We ran r²SCAN on amorphous indium gallium zinc oxide (In:Ga:Zn = 2:1:1 in atomic ratio) with interstitial oxygen (at a site where it rests at charge 0 as a peroxide ion, with O bonded to Ga at 2.09 Å, In at 2.29 Å, and O bonded to In at 2.18 Å, In at 2.19 Å) (remark: a learned potential made the glass; not checked against measurements, and a related check on crystals missed; a single hole may be bound too weakly; one site in one model) and found that its (-/0) charge transition level below the CBM is 0.55 eV, its (2-/-) charge transition level below the CBM is 0.64 eV, its (-/0) charge transition level above the VBM is 0.71 eV and its (2-/-) charge transition level above the VBM is 0.62 eV.
We ran HSE06 (relaxed in HSE06) on N on O's site in amorphous In-Ga-Zn oxide (In:Ga:Zn = 3:1:1) (at an O site originally bonded to Zn at 2.00 Å, Zn at 2.06 Å, In at 2.12 Å, In at 2.21 Å) (remark: a learned potential made the glass; not checked against measurements, and a related check on crystals missed; one site in one model) and found that its (0/+) charge transition level below the CBM is 0.45 eV, its (-/0) charge transition level below the CBM is 0.73 eV, its (-/+) charge transition level above the VBM is 1.60 eV, its (0/+) charge transition level above the VBM is 1.74 eV and its (-/0) charge transition level above the VBM is 1.47 eV.
When interstitial O in amorphous In-Ga-Zn oxide (In:Ga:Zn = 10:1:1) (at a site where it rests at charge 0 as a peroxide ion, with O bonded to In at 2.28 Å, In at 2.28 Å, and O bonded to Ga at 1.92 Å, In at 2.23 Å, In at 2.60 Å) is calculated with HSE06 (relaxed in HSE06) (remark: a learned potential made the glass; not checked against measurements, and a related check on crystals missed; one site in one model; includes a lasting rearrangement of the glass), the (-/0) charge transition level below the CBM is 0.35 eV, the (2-/-) charge transition level below the CBM is 0.89 eV, the (2-/0) charge transition level above the VBM is 1.48 eV, the (-/0) charge transition level above the VBM is 1.75 eV and the (2-/-) charge transition level above the VBM is 1.20 eV.
We ran HSE06 (relaxed in HSE06) on interstitial H in non-crystalline InGaZnO4 (168-atom sample no. 2) (remark: a learned potential made the glass; not checked against measurements; the RPA puts such levels lower in energy) and found that its conduction band minimum minus the (+1/-1) transition level from the lowest formation energy over sites in each charge state (only the hydride included for -1) is -0.76 eV and its EC − ε(+1/-1) with each charge state at its lowest-energy site is -0.66 eV.
We ran r²SCAN on the N dopant at the O site of amorphous In-Zn-O with cation ratio In:Zn = 1:3 (at an O site originally bonded to Zn at 1.98 Å, Zn at 2.03 Å, Zn at 2.04 Å, In at 2.06 Å) (remark: a learned potential made the glass; not checked against measurements, and a related check on crystals missed; a single hole may be bound too weakly; one site in one model) and found that its (0/+) charge transition level below the CBM is 0.47 eV, its (-/0) charge transition level below the CBM is 0.19 eV, its (0/+) charge transition level above the VBM is 0.37 eV and its (-/0) charge transition level above the VBM is 0.65 eV.
When N_O in amorphous In-Ga-Zn-O (In:Ga:Zn = 1:1:2) (at an O site originally bonded to Ga at 1.84 Å, Ga at 1.88 Å, Zn at 1.97 Å) is calculated with HSE (remark: a learned potential made the glass; not checked against measurements, and a related check on crystals missed; a single hole may be bound too weakly; one site in one model), the (-/0) charge transition level below the CBM is 0.56 eV and the (-/0) charge transition level above the VBM is 1.95 eV.
When Cl_O in amorphous In-Ga-Zn-O (In:Ga:Zn = 2:2:1) (at an O site originally bonded to Ga at 1.86 Å, In at 2.09 Å, In at 2.23 Å) is calculated with HISS (remark: a learned potential made the glass; not checked against measurements; one site in one model; the ion has left its site, so it's more like an interstitial near a neutral vacancy), the (-/+) charge transition level below the CBM is -0.25 eV.
When F on O's site in amorphous Ga-Zn oxide (Ga:Zn = 1:5) (at an O site originally bonded to Ga at 1.82 Å, Zn at 1.96 Å, Zn at 2.02 Å, Zn at 2.38 Å) is calculated with HSE06 (relaxed in HSE06) (remark: a learned potential made the glass; not checked against measurements; one site in one model), the (-/+) charge transition level below the CBM is -0.23 eV.
We ran r²SCAN on F on O's site in amorphous In-Ga oxide (In:Ga = 3:1) (at an O site originally bonded to Ga at 1.84 Å, Ga at 1.98 Å, In at 2.24 Å, In at 2.43 Å) (remark: a learned potential made the glass; not checked against measurements; one site in one model; in a larger cell the conduction band may take its electrons) and found that its (-/+) charge transition level below the CBM is -1.52 eV.
When an O vacancy in amorphous In-Ga oxide (In:Ga = 2:1) (mean over sites) is calculated with HSE06 (relaxed in HSE06) (remark: a learned potential made the glass; not checked against measurements; the RPA puts such levels lower in energy; leaves out sites that trap nothing, so probably too deep for the whole film; some of its traps are shallow in r2SCAN, and may ionise in a larger cell), the (0/2+) charge transition level below the CBM is -0.41 eV, the EC − ε(+2/0) after any downhill hop in each charge state is -0.56 eV and the EC − ε(+2/0), both charge states at one site is -0.22 eV.
We ran r²SCAN on H_i in a-Ga-Zn-O (Ga:Zn = 2:1) (mean over samples) (remark: a learned potential made the glass; not checked against measurements; the RPA puts such levels lower in energy) and found that its conduction band minimum minus the (+1/-1) transition level from the lowest formation energy over sites in each charge state (only the hydride included for -1) is -0.41 eV and its EC − ε(+1/-1) with each charge state at its lowest-energy site is -0.30 eV.
When F_O in amorphous In-Ga-Zn-O (In:Ga:Zn = 1:4:1) (at an O site originally bonded to Ga at 1.83 Å, Ga at 1.87 Å, Ga at 1.97 Å) is calculated with r²SCAN (remark: a learned potential made the glass; not checked against measurements; one site in one model; the ion has left its site, so it's more like an interstitial near a neutral vacancy), the (-/+) charge transition level below the CBM is -0.61 eV.